When the (110) surface of AuCu2 [I4/mmm, no. 139] (6.5 Å thin film) is calculated with PBEsol, the surface energy is 1.34 J/m².

When ThNAt [P4/nmm] is calculated with r2SCAN+rVV10, the mean electron mass is 0.76 electron masses.

We ran HSE06 on Ti2Mo [I4/mmm] and found that its density of states within about 0.2 eV of the Fermi level is 1.103 states/eV per atom and its mean Fermi velocity is 3.548 10⁵ m/s.

We ran r2SCAN on a slab model of the (100) surface of ZrAu2 (thickness of about 7 Å, with substitution of the outermost Au by Ag) and found that its density of states within about 0.2 eV of the Fermi level is 0.942 states/eV per atom.

We ran HSE06 on Ga8N2As3PSb2 [C2, no. 5] and found that its density is 5.596 g/cm³, its mean distance to the nearest neighbour is 2.186 Å, its lattice constant a is 7.772 Å, its lattice constant b is 10.65 Å, its lattice constant c is 7.777 Å and its β of the conventional cell is 90.00 °.

We ran r2SCAN on the (001) surface of MnAlSi [P4/nmm, no. 129] (22.8 Å thin film) (remark: doubtful) and found that its surface energy is 1.66 J/m².

We ran PBEsol on the (110) surface of Ir5Rh [Amm2, no. 38] (5.8 Å thin film) and found that its surface energy is 2.94 J/m².

When neutral Te_Pd in kotulskite (PdTe) [P6_3/mmc, no. 194] (supercell of 32 atoms, under tellurium-rich conditions) is calculated with r2SCAN, the defect formation energy is 1.54 eV.

We ran r2SCAN+rVV10 on neutral He_i in TaMnGa2 [P4/mmm, no. 123] (calculated in a cell of 32 atoms) and found that its density of states within about 0.4 eV of the Fermi level is 0.413 states/eV per atom, its spin polarisation near the Fermi level is -9.87 % and its largest spin moment on one atom is 3.567 μB.

When Cd_Cu in Hf3Co2Cu [P4/mmm, no. 123] (1 out of 4) is calculated with BEEF-vdW, the density of states within about 0.4 eV of the Fermi level is 0.906 states/eV per atom, the spin polarisation near the Fermi level is 6.22 %, the net spin moment of the cell is 5.35 μB and the largest spin moment on one atom is 1.066 μB.

We ran r2SCAN on the (001) surface of CrAg8 [I4/mmm, no. 139] (4.1 Å thin film) (remark: doubtful) and found that its density of states within about 0.2 eV of the Fermi level is 0.378 states/eV per atom and its spin polarisation near the Fermi level is -16.70 %.

When the (101) surface of Pt3Ag2 [I4/mmm] (8.3 Å film) is calculated with GAM, the work function is 4.68 eV.

We ran PBEsol on SbVO4 [I4_1md, no. 109] (remark: doubtful: the moment doesn't fit the electron count, so bands are partly filled on this k-mesh) and found that its density of states within about 0.4 eV of the Fermi level is 0.314 states/eV per atom, its spin polarisation near the Fermi level is 72.63 % and its largest spin moment on one atom is 1.476 μB.

We ran r2SCAN on Co_Ag in φ-AgIn2 (1 out of 8) (remark: doubtful: the k-mesh, or the interpolation on it, may be too coarse) and found that its density of states within about 0.4 eV of the Fermi level is 0.404 states/eV per atom.

When neutral Va_Ge (10-fold site) in ordered TiSi0.5Ge1.5 [C222, no. 21] (calculated in a cell of 36 atoms) is calculated with r2SCAN, the mean outward shift of the defect site's first shell of neighbours is -0.049 Å and the largest shift of a host atom is 0.247 Å.

When Co3Cu4 [I4mm] is calculated with PET-OMat-S (machine-learned potential), the volume is 11.4 Å³ per atom.

When NbCr2Se5S [Cm, no. 8] is calculated with rev-vdW-DF2, the energy of formation is -0.64 eV per atom.

We ran r2SCAN on neutral Va_Ni (4-fold site) in NiSiO3 [C2/c, no. 15] (40-atom supercell, referenced to the pure elements) and found that its defect formation energy is 3.66 eV.

When ordered Sr0.25Ca0.75Se [Imma, no. 74] is calculated with PET-OMat-S (machine-learned potential), the volume is 27.8 Å³ per atom.

When HfVW2O10 [Cm, no. 8] is calculated with PET-OMat-S (machine-learned potential), the volume is 14.0 Å³ per atom.

When Ga_Ge in Ni2Ge [P6_3/mmc, no. 194] (1 out of 12) is calculated with BEEF-vdW, the substitution energy is -0.32 eV.

We ran PBEsol on Ca3Zn [Pnma, no. 62] and found that its bulk modulus is 24 GPa.

We ran r2SCAN on Ta8Pb [I4/mmm, no. 139] and found that its density is 16.34 g/cm³, its mean distance to the nearest neighbour is 2.831 Å and its mean distance from Ta to its 14 nearest neighbours is 3.083 Å.

We ran N12 on the (100) surface of TaRuCu2 [I4/mmm, no. 139] (7.3 Å thin film) (remark: doubtful: it includes the strain energy of another functional's geometry) and found that its surface energy is 2.44 J/m².

When S_Cl in ThSe2Cl2 [C2/m, no. 12] (1 out of 12) is calculated with HISS, the computed widest gap near the Fermi level is 1.628 eV, the net spin moment of the cell is 1 μB and the largest spin moment on one atom is 0.102 μB.

We ran LDA on the (010) surface of K2SrCd2O4 [C2/m, no. 12] (5.6 Å thin film) and found that its ionization potential is 4.19 eV.

When neutral Pt_i in La2Ir3PtSn4 [P-4m2, no. 115] (30-atom supercell, referenced to the pure elements) is calculated with r2SCAN+D3(BJ)+SOC (remark: doubtful: it includes the strain energy of another functional's geometry), the defect formation energy is 0.41 eV.

We ran r2SCAN on Fe3Ni [R-3m, no. 166] and found that its density of states within about 0.4 eV of the Fermi level is 0.621 states/eV per atom, its spin polarisation near the Fermi level is -55.79 % and its largest spin moment on one atom is 2.868 μB.

When the (10-10) surface of Hf3Rh2NiGa3 [P-62m, no. 189] (18.4 Å thin film) is calculated with HSE06, the computed band gap is 0.00 eV.

We ran MN15-L on Hf2NbZr3GeSi2 [Amm2, no. 38] and found that its density of states within about 0.4 eV of the Fermi level is 0.451 states/eV per atom.

We ran r2SCAN on the (100) surface of Zn2SiO4 [I-42m, no. 121] (9.4 Å thin film) and found that its surface energy is 1.02 J/m².

We ran MS-PBEl on NiAgRuCu2Al5 [Cm, no. 8] (remark: doubtful: it includes the strain energy of another functional's geometry) and found that its energy of formation is -0.32 eV per atom.